We ran DFT (r2SCAN) on the (013) surface of Ba2MgCu2 (Immm) and found that its surface energy is 0.5 J/m2.